Computed values

According to rev-vdW-DF2, the band of the bend of OH bonded to Hf and Si (one mode per cell) at the reacting site after the step Ga-O-H* + HfCl4 → Ga-O-HfCl3* + HCl (earlier: GaMe3 binds at O-H and loses Me as CH4, then H2O replaces the grafted group's Me with OH, releasing CH4 (twice)) on α-cristobalite SiO2(101) slab bearing 4.9 single silanols (≡Si-OH) per square nanometer of surface (cell area 1.6 nm²) (remark: such values missed their lab check in r2SCAN+rVV10; the product may have lower forms) has a band position (harmonic approximation) of 1043 1/cm.
According to DFT-r2SCAN, an In atom (bonded to 5 O; 2.89 Å from the defect) at an O vacancy holding two H (charge 0; as two H on metals; the missing O was bonded to 3 In; nearest metals In at 2.1 Å, In at 2.2 Å, In at 2.2 Å, In at 3.0 Å and In at 3.4 Å) in amorphous InGaZnO_x (In/Ga/Zn molar ratio 4/1/1) (remark: such values missed their lab check, which had only other elements; a learned potential made the glass) has a nuclear quadrupole interaction constant C_Q(¹¹⁵In) of -146 MHz and a quadrupolar asymmetry parameter η_Q of 0.82.
According to PBEsol on r2SCAN geometries, V migration by the interstitial mechanism in CoSi2 in Fm-3m (remark: not checked against measurements) has an activation energy for migration in three dimensions of 3.28 eV and a solution energy at the highest saddle point, relative to bulk V of 2.32 eV.
According to DFT-HSE06, Nb on Sb's site in BiSbTe3 in P2/m (an ordered alloy) has a nearest-neighbour Nb–Te distance, charge state -1 of 2.88 Å and an off-center displacement of Nb (charge state -1) of 0.14 Å.
At the PBEsol with a finer k-mesh on r2SCAN+rVV10 geometries level, a shorted capacitor of tetragonal (P42/nmc) ZrO2 (100) between RuAl(110) electrodes (8 cation planes thick, clamped to the polar phase's lattice, pseudocubic indices, fourfold axis in the plane along the polar phase's long axis, CsCl-type RuAl strained to fit the film, abrupt single-domain model) (remark: not checked against measurements) shows an energy measured from that of the same MIM capacitor with a polar film of 28 meV per formula unit.
According to DFT-PBEsol, the band of the symmetric N-H stretch of weakly hydrogen-bonded NH2 bonded to Si (one mode per cell) at the reacting site after the step N-H* + Hf(NMe2)4 → N-Hf(NMe2)3* + HNMe2 on amorphous Si3N4 with 4.3 NH2/nm² and 4.3 NH/nm² (cell area 1.2 nm²) (remark: not checked against measurements; one small patch, and a learned potential made the glass; the product may have lower forms) has an IR intensity per cell with the field normal to the surface of 2.0 km/mol.
According to RPBE//r2SCAN+rVV10, the reaction PH2* + H* → PH* + H2(g) (elimination from an adsorbed fragment; the group's H leaves with the other site's H) at neighbouring atoms of two dimers in one row (Ge-PH2 and Ge-H) on Ge(001)-(2×1) with all other surface sites capped by H (2.56 nm² surface cell) (remark: not checked against measurements; a spin crossing wasn't calculated) has an activation barrier of 1.90 eV.
According to DFT-r2SCAN, an O atom (bonded to 3 Ga; 3.51 Å from the defect) at interstitial H (charge -1; as a hydroxyl; nearest metals Ga at 2.5 Å, Zn at 2.5 Å, Ga at 2.6 Å, Ga at 2.7 Å and Ga at 2.9 Å) in amorphous Ga-Zn mixed oxide with a molar Ga-to-Zn ratio of 5:1 (remark: such values missed their lab check; a learned potential made the glass; metals trap two of the electrons) has a nuclear quadrupole coupling constant C_Q of ¹⁷O of 5.10 MHz and a quadrupolar asymmetry parameter η_Q of 0.10.
According to DFT-PBEsol, the point defect Hf_i in α-quartz germania in P3121 (lowest-energy structure on the migration pathway) (remark: a rival form or path lies close; not checked against measurements) has a relaxation volume of the defect with charge +4, electron chemical potential at the VBM of -8.1 Å³ and a relaxation volume (charge state +4, electron reservoir at the CBM) of 11.9 Å³.
According to r2SCAN-D4/SMD//B3LYP-D4, hydrolytic cleavage of the silicon–oxygen bond of the SiO2 model compound SiF3-OSiH3 by H2O in an aqueous medium (associative mechanism, in pure water, 2 extra water molecules treated explicitly) (remark: this method missed its lab check; the change with temperature is unreliable) has a base-10 logarithm of the per-bond Eyring rate (s⁻¹) in neat water at 80 °C of 7.4 and a base-10 logarithm of the per-bond Eyring rate (s⁻¹) in neat water at 160 °C of 6.9.
At the ωB97M-V with measured sublimation enthalpies level, the reaction Ru(dmpd)2(g) + 7/9 O3(g) → Ru(s) + 11/6 Hdmpd(g) + 7/6 CO2(g) (Hdmpd: 2,4-dimethyl-1,3-pentadiene, dmpd: 2,4-dimethylpentadienyl) (remark: this method missed its lab check) shows a ΔH(298 K) of reaction of -7.65 eV.
According to LC-ωPBE-D3(BJ)/SMD//B3LYP-D4, the reaction Si(OSiH3)(OH)F-OSiH3 + HF + HCl (aq, Si-O cleavage, SiO2 cluster model) (associative reaction path, 1 M etchant as a preformed complex, 3 added explicit waters) (remark: this method missed its lab check; the change with temperature is unreliable) has a log₁₀(k_TST/s⁻¹) per bond (80 °C, [preassociated etchant] = 1 M) of 2.9.
According to PW6B95-D3(BJ)//ωB97X-D3(BJ), the product complex of the gas-phase protolysis Ni(CH2CHCH2)Cp + CH3CH2OH → Ni(CH2CHCH2)(CH3CH2O) + CpH (calculated as a singlet) (remark: not checked against measurements) has an enthalpy at 298 K with respect to the infinitely separated reactants of 66.5 kJ/mol.
At the rev-vdW-DF2 level, the band of the antisymmetric C-H stretch of CH3 bonded to Si (the lower in wavenumber of 2 such; one mode per cell) at the reacting site after the step O-H* + O-SiMe2(NMe2)* → (O)2SiMe2* + HNMe2 (earlier: SiMe2(NMe2)2 binds at O-H and loses NMe2 as HNMe2) on amorphous InGaZnO4 surface model (OH coverage = 6.9 nm⁻²) (cell area 1.2 nm²) (remark: such values missed their lab check in r2SCAN+rVV10; one small patch, and a learned potential made the glass; the product may have lower forms) shows a band position (harmonic approximation) of 2977 1/cm.
At the r2SCAN+rVV10 level, OH on S's site in free-standing monolayer SnS (puckered) (remark: not checked against measurements) shows a formation energy when neutral (from O2 gas, H2 gas and α-S) of -0.74 eV.
According to G0W0@ωB97X-D3(BJ)//ωB97X-D3(BJ), gaseous MgH(NEt2) (name: (diethylamido)hydridomagnesium) has a binding energy of occupied level 1 counted down from the HOMO, degenerate levels counted once of 7.6 eV.